{"compound": "C on O's site with added H near the interface of amorphous Al2O3 on β-Ga2O3(-201)", "system": "3.4 Å deep, β-Ga2O3 side of interface 1", "method": "DFT (r2SCAN)", "remark": "one site in one model; a metastable level in HSE06; includes a wider rearrangement of the stack; the same calculation in HSE06 missed its lab check", "(+3/+2) CTL referenced to the VBM of β-Ga2O3 [eV]": 1.91}